Simulation summary

Crystal	Space group	System	Method	Remark	Result
4H-SiC	P63mc	vanadium (V, which isn't a vacancy) on Si's site next to interstitial C, 4H polytype, charge 0, spin 1/2, on the quasi-cubic site of Si, about Cs symmetry, nucleus: Si with 4 C at 1.85 to 1.89 Å, 3.33 Å from the atom with the most spin, mean of 2 alike	HSE06	the isotropic part lacks core polarization	²⁹Si principal hyperfine coupling constant (smallest in magnitude) -54.9 MHz; middle principal silicon-29 HFC value by magnitude -55.1 MHz; ²⁹Si A-tensor eigenvalue of greatest magnitude -76.6 MHz
2H-AlN	-	Ca dopant on an Al site, charge +1, spin 1, about Cs symmetry, nucleus: Al with 4 N at 1.85 to 1.91 Å, 1.91 Å from the atom with the most spin, mean of 2 alike	r2SCAN on HSE06 geometries	the isotropic part lacks core polarization	²⁷Al isotropic hyperfine coupling constant -13.1 MHz; ²⁷Al anisotropic hyperfine constant b (A∥ = a + 2b) 0.28 MHz
cubic InP	F-43m	Os dopant on an In site, charge +1, atom: In with 4 P at 2.55 to 2.64 Å, 4.1 Å from the defect	PBEsol ΔSCF on r2SCAN geometries	such values missed their lab check, which had only other elements; one k-point can split like atoms by about 0.3 eV	E_B(In 3d) − E_B(In 3d, perfect crystal) 0.13 eV
amorphous In-Ga mixed oxide with a molar In-to-Ga ratio of 2:1	-	O atom (neighbours In at 2.07 Å (which has 7 O), In at 2.20 Å (6 O), In at 2.22 Å (6 O), In at 2.44 Å (6 O)), melt-quench model no. 8, without defects, 1 eV smearing, energy calibration from the experimental ZnO peak position	r2SCAN with half a core hole	such values missed their lab check; a learned potential made the glass	photon energy at which the O K-edge absorption cross section first reaches 0.25 Mb 530.93 eV; centroid energy of the O K-edge absorption spectrum between 528 and 548 eV 538.41 eV; energy of the 1st of 3 peaks in the oxygen K-edge X-ray absorption spectrum 532.9 eV; O K-edge absorption peak energy (2nd of 3 peaks) 537.1 eV; position of the 3rd of 3 oxygen K-edge X-ray absorption peaks 539.4 eV
diffusion of the Cu vacancy along the coincidence interface of Al-terminated θ-CuAl2(001) with Ta-terminated WC-type TaN(0001)	-	matched at 3:15 surface cells, rotated by 15°, TaN strained by 0.1% and -3.7%	RPBE	the same calculation in r2SCAN missed its lab check; an idealized interface	segregation energy relative to the same defect in bulk CuAl2 (negative = favourable) -0.52 eV
the reaction Me-amd* + HCOOH* → HMe-amd* + HCOO* on Co(0001)	-	HMe-amd: N,N'-dimethylacetamidine, Me-amd: N,N'-dimethylacetamidinate	harmonic transition-state theory on rev-vdW-DF2	this method missed its lab check on barriers	log10 of the site-normalized forward rate constant in s⁻¹ at unit coverages, 200 °C 10.1; log10 of the site-normalized forward rate constant in s⁻¹ at unit coverages, 300 °C 10.5; log10 of the site-normalized forward rate constant in s⁻¹ at unit coverages, 400 °C 10.8; common logarithm of the rate constant of the back reaction in s⁻¹ per site, at 300 °C and unit coverages 8.5
CHOH adsorbed on Ru(10-15) precovered with 0.6 cymene per nm²	-	1.69 nm² cell, cymene: p-cymene	rev-vdW-DF2	this method missed its lab check on clean surfaces; the search may have missed a lower arrangement of the layer	ΔE_form with CH4, H2O and H2 gases as the energy reference 0.82 eV
hexagonal La2O3	P-3m1	Mn interstitial defect	r2SCAN	this charge state isn't settled	r_min(Mn–O), charge state q = -4 1.91 Å; r_min(Mn–O), charge state q = -5 2.00 Å